Relaxed structures from a DFT study of S on P's site at the P core of the 30° Shockley partial in InP (F-43m)

They can include metastable forms and reference structures, such as a clean host or a free molecule. Learned potentials proposed many of the starting structures, and made any amorphous part.

The defect in the dipole's cell (In288P287S, charge -1), relaxed in r2SCAN:
576
Lattice="22.3452 -20.4671 0.9988 21.172 20.4671 -0.9253 0 0 16.707" pbc="T T T"
P 13.002 9.783 -0.405
In 27.55 7.224 -0.257
P 27.515 9.78 -0.257
In 15.43 10.627 -0.275
In 29.907 10.66 -0.338
P 17.897 6.389 -0.23
P 25.144 6.376 -0.197
In 20.314 7.227 -0.194
P 20.286 9.783 -0.208
In 22.7 10.629 -0.203
P 15.463 13.19 -0.249
P 22.699 13.185 -0.162
In 17.888 14.04 -0.17
In 25.107 14.034 -0.196
In 25.217 3.82 -0.138
P 17.962 16.598 -0.076
P 25.116 16.591 -0.113
In 20.387 17.466 -0.053
In 15.84 0.441 0.008
P 13.505 -0.463 0.079
In 27.993 -2.981 0.232
In 13.524 -3.015 0.263
P 30.526 -7.231 0.391
P 32.971 -3.741 0.367
In 11.174 -6.54 0.476
In 32.945 -6.322 0.483
P 11.206 -4.032 0.489
P 8.734 -7.266 0.627
In 6.343 -3.057 0.706
In 35.412 -2.927 0.849
S 6.452 -0.525 0.856
In 4.123 0.412 0.992
P 42.954 -0.444 1.105
In 40.563 0.426 1.171
P 35.615 -0.394 1.282
P 4.45 2.945 1.267
In 6.919 3.722 1.421
P 9.902 -0.559 1.51
In 35.925 3.887 1.519
P 6.94 6.319 1.456
P 35.969 6.438 1.557
In 9.359 7.2 1.621
P 33.519 3.128 1.689
In 31.145 7.294 1.702
P 31.13 9.839 1.729
In 11.793 10.672 1.663
P 11.883 2.915 1.752
In 14.285 3.817 1.846
P 14.247 6.381 1.764
P 28.762 6.389 1.826
In 16.668 7.227 1.848
P 16.655 9.787 1.823
In 26.318 10.643 1.838
P 19.184 2.979 1.95
In 28.824 3.828 1.887
P 21.528 6.38 1.902
In 23.939 7.229 1.892
P 23.91 9.787 1.883
In 19.075 10.633 1.88
P 19.092 13.192 1.92
P 26.317 13.2 1.877
In 21.507 14.045 1.938
P 31.26 -0.453 1.976
P 26.426 2.97 1.955
In 21.595 3.824 1.965
P 21.564 16.602 2.032
In 23.977 17.467 2.018
P 24.173 -0.443 2.103
In 12.181 0.361 2.094
In 19.341 0.427 2.119
In 26.572 0.415 2.067
P 16.944 -0.422 2.157
P 19.532 -17.482 2.301
In 21.943 -16.623 2.26
P 22.009 -14.064 2.341
P 19.581 -7.237 2.349
In 21.993 -6.393 2.336
P 21.925 -3.838 2.254
In 17.088 -2.976 2.281
In 24.338 -2.994 2.266
In 33.504 0.662 2.332
In 17.2 -13.191 2.398
In 24.429 -13.219 2.353
P 24.448 -10.658 2.376
P 17.201 -10.637 2.421
In 19.609 -9.792 2.374
In 26.871 -9.817 2.425
P 26.856 -7.255 2.385
In 14.746 -6.391 2.431
P 14.695 -3.837 2.379
P 29.229 -3.84 2.354
In 31.648 -2.951 2.392
In 29.276 -6.398 2.46
In 9.956 -2.959 2.451
P 31.725 -10.687 2.561
In 12.374 -9.81 2.56
P 12.354 -7.264 2.596
P 34.161 -7.217 2.598
In 7.538 -6.371 2.719
In 36.595 -6.398 2.827
P 7.559 -3.817 2.785
P 36.655 -3.838 2.919
In 39.103 -3.008 3.019
P 2.996 -0.445 3.1
In 0.605 0.431 3.149
P 39.366 -0.459 3.24
In 36.976 0.374 3.352
P 8.188 2.929 3.52
P 37.098 2.959 3.571
P 10.61 6.375 3.734
In 34.774 7.272 3.662
In 10.585 3.804 3.765
In 32.378 3.989 3.805
P 32.344 6.518 3.793
In 13.022 7.241 3.834
P 13.017 9.811 3.773
In 29.924 10.678 3.825
In 8.913 0.386 3.874
P 17.89 6.377 3.95
In 27.557 7.243 3.915
P 27.526 9.799 3.916
In 15.439 10.65 3.901
P 15.459 13.211 3.929
P 15.526 2.973 3.969
P 30.034 2.969 3.961
In 17.947 3.818 4.023
In 25.216 3.824 4.035
P 25.153 6.382 3.977
In 20.307 7.224 3.985
P 20.288 9.783 3.969
In 22.702 10.637 3.974
P 22.717 13.196 4.015
In 17.884 14.048 4.011
In 25.127 14.061 3.98
In 30.119 0.388 4.103
P 22.815 2.971 4.06
P 17.944 16.605 4.114
P 25.192 16.618 4.072
In 20.365 17.47 4.129
P 27.729 -0.452 4.193
P 20.577 -0.436 4.195
In 15.658 0.422 4.213
In 22.971 0.418 4.182
P 23.142 -17.478 4.343
In 20.713 -2.988 4.336
P 13.236 -0.429 4.311
In 18.318 -16.629 4.398
In 25.574 -16.637 4.353
P 25.641 -14.072 4.437
In 20.8 -13.211 4.433
P 23.208 -7.246 4.432
In 18.373 -6.391 4.439
P 18.312 -3.838 4.362
P 25.562 -3.85 4.373
In 27.98 -2.995 4.416
P 18.39 -14.065 4.473
In 28.072 -13.23 4.514
P 20.814 -10.65 4.46
P 28.095 -10.661 4.523
In 16 -9.793 4.519
In 23.23 -9.805 4.459
P 15.971 -7.243 4.503
In 25.628 -6.406 4.462
P 32.987 -3.728 4.541
In 13.462 -2.975 4.452
P 13.601 -10.653 4.615
In 30.52 -9.799 4.631
P 30.531 -7.223 4.567
P 11.041 -3.751 4.648
In 11.114 -6.332 4.652
In 32.951 -6.312 4.658
P 8.732 -7.238 4.787
In 6.417 -2.915 4.925
In 35.454 -2.968 5.02
P 6.629 -0.373 5.036
In 33.59 0.655 5.13
In 4.242 0.457 5.18
P 42.892 -0.437 5.287
In 40.5 0.428 5.369
P 4.455 3.01 5.443
P 35.835 -0.47 5.484
In 6.915 3.845 5.523
P 6.933 6.406 5.625
In 35.952 3.895 5.676
P 35.979 6.443 5.736
In 9.368 7.221 5.796
In 11.797 10.682 5.841
P 11.839 2.921 5.92
P 33.564 3.106 5.861
P 14.235 6.366 5.945
In 31.138 7.305 5.897
P 31.125 9.847 5.904
In 14.269 3.795 6.035
In 28.813 3.833 6.028
P 28.757 6.393 5.997
In 16.658 7.219 6.026
P 16.651 9.781 5.997
In 26.312 10.626 6.014
P 19.19 2.976 6.122
P 26.417 2.97 6.128
In 21.6 3.821 6.14
P 21.528 6.376 6.077
In 23.938 7.222 6.065
P 23.904 9.778 6.058
In 19.072 10.628 6.055
P 19.094 13.187 6.092
P 26.301 13.178 6.058
In 21.508 14.047 6.107
P 31.466 -0.381 6.179
P 21.567 16.604 6.198
In 23.976 17.486 6.16
P 16.968 -0.435 6.262
P 24.147 -0.447 6.294
In 19.358 0.425 6.259
In 26.536 0.416 6.267
In 21.928 -16.619 6.434
P 21.923 -3.841 6.438
In 17.093 -2.986 6.437
In 24.335 -2.998 6.447
In 11.987 0.401 6.436
P 19.515 -17.48 6.477
P 22.005 -14.06 6.515
In 24.426 -13.211 6.522
P 24.45 -10.649 6.549
P 19.581 -7.237 6.532
In 21.993 -6.396 6.516
P 14.704 -3.856 6.508
P 29.257 -3.815 6.527
In 17.208 -13.188 6.573
P 17.204 -10.635 6.603
In 19.612 -9.793 6.553
In 26.873 -9.805 6.601
P 26.866 -7.242 6.561
In 14.754 -6.406 6.59
In 29.289 -6.379 6.636
In 31.679 -2.906 6.568
P 31.73 -10.67 6.743
In 12.374 -9.817 6.693
P 12.356 -7.271 6.679
P 34.161 -7.21 6.777
In 7.527 -6.432 6.898
In 9.917 -3.068 6.876
In 36.595 -6.397 7.018
P 7.521 -3.891 6.987
P 36.644 -3.84 7.128
In 39.083 -2.99 7.208
P 2.96 -0.421 7.223
In 0.58 0.441 7.301
In 7.577 0.41 7.277
P 39.31 -0.438 7.459
In 36.918 0.454 7.603
P 8.077 2.937 7.638
P 9.874 -0.609 7.733
P 37.098 3.01 7.761
In 34.762 7.28 7.836
In 10.547 3.729 7.948
P 10.572 6.318 7.912
P 13.004 9.789 7.948
In 32.363 3.906 7.952
P 32.352 6.459 7.957
In 12.991 7.213 8.008
In 29.909 10.648 8.007
P 15.554 2.974 8.14
P 29.997 3.002 8.126
P 17.895 6.386 8.125
In 27.549 7.22 8.095
P 20.284 9.782 8.146
P 27.514 9.775 8.094
In 15.432 10.63 8.078
P 15.463 13.193 8.105
In 30.174 0.454 8.208
P 22.811 2.966 8.24
In 17.964 3.831 8.194
In 25.217 3.818 8.215
P 25.143 6.373 8.156
In 20.312 7.225 8.16
In 22.697 10.629 8.15
P 22.698 13.185 8.191
In 17.887 14.042 8.182
In 25.104 14.038 8.153
P 25.125 16.591 8.239
P 27.781 -0.435 8.34
P 17.957 16.6 8.279
In 20.379 17.47 8.302
P 13.467 -0.469 8.386
P 20.537 -0.435 8.38
In 15.815 0.431 8.353
In 22.939 0.412 8.37
P 23.133 -17.469 8.515
In 25.559 -16.604 8.514
P 18.293 -3.835 8.54
P 25.575 -3.842 8.548
In 20.699 -2.987 8.513
In 18.33 -16.618 8.583
P 25.631 -14.047 8.618
In 20.804 -13.207 8.612
P 20.82 -10.648 8.638
In 23.236 -9.803 8.637
P 23.216 -7.244 8.608
In 18.363 -6.39 8.617
In 25.634 -6.399 8.638
In 13.534 -3.016 8.611
In 27.994 -2.981 8.586
P 18.395 -14.057 8.652
In 28.06 -13.209 8.699
P 28.09 -10.645 8.707
In 15.986 -9.795 8.696
P 15.956 -7.24 8.682
P 30.528 -7.221 8.748
P 32.973 -3.736 8.722
P 13.576 -10.633 8.787
In 30.518 -9.794 8.811
In 11.175 -6.556 8.818
In 32.948 -6.316 8.838
P 11.215 -4.043 8.807
P 8.736 -7.28 8.964
In 6.346 -3.01 9.091
In 35.414 -2.923 9.203
P 6.363 -0.455 9.313
In 4.037 0.471 9.371
P 42.935 -0.44 9.472
In 40.549 0.428 9.53
P 35.619 -0.391 9.635
P 4.401 3.005 9.618
In 6.86 3.827 9.698
P 6.92 6.387 9.801
In 35.926 3.887 9.873
P 35.969 6.439 9.91
P 9.959 -0.64 9.987
P 33.52 3.13 10.042
In 9.36 7.203 9.975
In 11.793 10.672 10.018
P 11.889 2.92 10.072
P 14.242 6.382 10.116
In 31.146 7.287 10.053
P 31.13 9.831 10.078
In 14.297 3.822 10.194
In 28.824 3.826 10.24
P 28.762 6.385 10.178
In 16.666 7.226 10.202
In 23.935 7.222 10.245
P 16.652 9.785 10.177
P 23.903 9.778 10.235
In 19.072 10.631 10.233
In 26.312 10.625 10.19
P 26.305 13.179 10.226
P 31.261 -0.451 10.33
P 19.183 2.975 10.302
P 26.426 2.968 10.308
In 21.594 3.819 10.318
P 21.524 6.375 10.255
P 19.088 13.19 10.274
In 21.503 14.043 10.289
In 12.244 0.399 10.43
In 26.573 0.414 10.421
P 21.559 16.601 10.384
In 23.971 17.467 10.352
P 16.936 -0.429 10.498
P 24.174 -0.445 10.457
In 19.335 0.423 10.466
In 21.932 -16.616 10.614
P 21.926 -3.841 10.608
In 17.095 -2.982 10.63
In 24.339 -2.997 10.62
P 19.524 -17.48 10.657
P 22.004 -14.058 10.697
In 24.421 -13.208 10.71
P 24.444 -10.649 10.734
In 19.611 -9.795 10.728
P 19.582 -7.239 10.703
P 26.855 -7.246 10.744
In 21.995 -6.397 10.69
P 14.704 -3.848 10.721
P 29.229 -3.837 10.709
In 31.649 -2.949 10.746
In 33.506 0.663 10.685
In 17.202 -13.193 10.751
P 17.202 -10.639 10.775
In 26.866 -9.806 10.787
In 14.752 -6.402 10.779
In 29.277 -6.394 10.817
In 9.963 -3.107 10.803
P 31.726 -10.685 10.919
In 12.377 -9.825 10.907
P 12.361 -7.279 10.935
P 34.16 -7.218 10.953
In 7.536 -6.44 11.066
P 7.561 -3.894 11.124
In 36.595 -6.398 11.181
In 7.835 0.426 11.199
P 36.653 -3.838 11.274
In 39.099 -3.008 11.374
P 2.945 -0.441 11.472
In 0.565 0.437 11.527
P 39.362 -0.459 11.603
In 36.973 0.375 11.71
P 8.137 2.926 11.774
P 37.096 2.96 11.928
In 34.773 7.271 12.016
In 10.599 3.721 12.108
P 10.585 6.308 12.084
P 32.343 6.518 12.148
P 13.004 9.787 12.126
In 32.378 3.99 12.159
In 12.999 7.211 12.188
In 29.926 10.653 12.181
P 15.527 2.97 12.319
P 30.034 2.969 12.316
P 17.887 6.375 12.303
P 25.151 6.377 12.33
In 20.305 7.221 12.338
In 27.555 7.235 12.269
P 20.285 9.779 12.322
P 27.523 9.79 12.27
In 15.428 10.636 12.255
In 22.699 10.63 12.327
P 15.453 13.2 12.282
In 25.124 14.044 12.329
P 22.813 2.969 12.414
In 17.95 3.816 12.376
In 25.215 3.821 12.388
P 22.712 13.189 12.366
In 17.878 14.041 12.364
P 25.184 16.604 12.409
P 27.729 -0.451 12.548
P 20.574 -0.438 12.544
In 22.968 0.416 12.533
In 30.119 0.389 12.457
P 17.939 16.599 12.468
In 20.36 17.464 12.482
P 13.245 -0.446 12.645
In 15.67 0.422 12.557
P 23.125 -17.473 12.701
In 25.549 -16.614 12.711
P 18.312 -3.839 12.716
P 25.561 -3.849 12.73
In 20.713 -2.99 12.689
In 18.316 -16.627 12.756
P 18.388 -14.064 12.83
P 25.629 -14.057 12.803
In 20.798 -13.21 12.792
P 20.812 -10.649 12.818
In 23.228 -9.805 12.82
P 23.207 -7.246 12.79
In 18.373 -6.393 12.793
In 25.626 -6.406 12.822
In 13.482 -2.995 12.795
In 27.979 -2.994 12.772
In 28.059 -13.221 12.884
P 28.092 -10.655 12.885
In 15.999 -9.796 12.873
P 15.971 -7.245 12.857
P 30.531 -7.226 12.924
P 32.985 -3.73 12.896
P 13.599 -10.653 12.97
In 30.519 -9.802 12.99
In 11.125 -6.382 13
In 32.95 -6.315 13.013
P 11.075 -3.806 12.991
P 8.736 -7.265 13.143
In 6.427 -3.007 13.248
In 35.452 -2.97 13.375
P 6.701 -0.45 13.365
In 4.276 0.425 13.494
In 33.588 0.655 13.484
P 42.879 -0.444 13.664
In 40.49 0.428 13.736
P 35.832 -0.471 13.841
P 4.445 2.976 13.78
In 6.893 3.792 13.871
In 35.95 3.897 14.032
P 6.938 6.359 13.966
P 35.976 6.445 14.093
P 33.562 3.106 14.216
In 9.37 7.191 14.151
In 11.792 10.669 14.195
P 11.847 2.892 14.277
P 14.23 6.362 14.298
In 31.138 7.304 14.255
P 31.125 9.846 14.268
In 14.273 3.795 14.384
In 28.812 3.833 14.382
P 21.527 6.375 14.43
P 28.756 6.393 14.353
In 16.655 7.216 14.379
In 23.938 7.22 14.418
P 16.648 9.778 14.35
P 23.902 9.775 14.411
In 19.07 10.625 14.408
In 26.31 10.62 14.368
P 19.093 13.184 14.445
P 26.298 13.173 14.411
P 31.465 -0.382 14.533
P 19.189 2.976 14.477
P 26.416 2.971 14.482
In 21.599 3.82 14.494
In 21.508 14.041 14.46
P 21.568 16.599 14.547
In 23.979 17.468 14.504
P 16.968 -0.434 14.613
P 24.144 -0.446 14.648
In 19.36 0.424 14.609
In 26.534 0.416 14.621
P 19.514 -17.48 14.836
In 21.927 -16.619 14.798
P 21.92 -3.839 14.794
In 17.093 -2.985 14.792
In 24.333 -2.996 14.802
In 12.102 0.382 14.812
P 22.003 -14.06 14.876
In 17.206 -13.186 14.929
In 24.423 -13.214 14.895
P 24.448 -10.653 14.911
In 19.609 -9.791 14.91
P 19.578 -7.236 14.888
P 26.866 -7.248 14.92
In 14.753 -6.407 14.944
In 21.99 -6.394 14.872
P 14.704 -3.855 14.867
P 29.255 -3.817 14.882
In 31.677 -2.907 14.922
P 17.201 -10.633 14.96
In 26.873 -9.813 14.968
P 12.357 -7.275 15.045
In 29.287 -6.381 14.991
P 31.728 -10.695 15.094
In 12.374 -9.82 15.053
P 34.157 -7.221 15.13
In 9.954 -3.129 15.208
In 7.531 -6.459 15.253
P 7.542 -3.915 15.323
In 36.591 -6.404 15.371
P 36.642 -3.846 15.482
In 39.081 -2.995 15.563
P 3.013 -0.44 15.556
In 0.618 0.433 15.65
In 7.729 0.4 15.568
P 39.303 -0.442 15.821
P 9.979 -0.668 15.933
In 36.913 0.454 15.961
P 8.088 2.913 15.987
P 37.098 3.009 16.116
In 34.76 7.284 16.193
In 10.573 3.703 16.324
In 32.362 3.906 16.307
P 10.573 6.297 16.268
P 32.351 6.46 16.314
In 12.989 7.205 16.367
P 15.553 2.981 16.495
P 29.997 3.002 16.481
In 17.963 3.836 16.548
In 30.173 0.454 16.562
P 22.811 2.968 16.595
P 20.535 -0.432 16.734
P 27.78 -0.435 16.693
In 22.937 0.414 16.724
P 23.15 -17.479 16.869
In 18.329 -16.618 16.94
In 25.587 -16.641 16.886
P 18.29 -3.83 16.898
P 25.574 -3.841 16.902
In 20.696 -2.984 16.868
P 18.392 -14.057 17.008
P 25.644 -14.08 16.975
In 20.801 -13.206 16.97
P 20.818 -10.647 16.993
In 23.233 -9.802 16.995
P 15.952 -7.235 17.041
P 23.214 -7.243 16.963
In 18.359 -6.386 16.973
In 25.633 -6.399 16.993
In 28.081 -13.259 17.066
P 28.097 -10.683 17.06
P 13.574 -10.628 17.149
In 15.983 -9.79 17.053
In 30.516 -9.807 17.161
